With DD-PBE0 on HSE06 geometries, we obtain for a Sr_Hf-H_i pair in HfO2 in Pca21, no. 29 (charge 0, spin 1/2, about C1 symmetry, nucleus: Hf with 7 O at 2.02 to 2.24 Å, 3.1 Å from the atom with the most spin) (remark: this charge is never the stable one; the electron may be partly the host's own; the isotropic part lacks core polarization) an isotropic hyperfine coupling constant of ¹⁷⁷Hf of -6.25 MHz and an axial part (A∥ − A_iso)/2 of the ¹⁷⁷Hf hyperfine tensor of -0.25 MHz.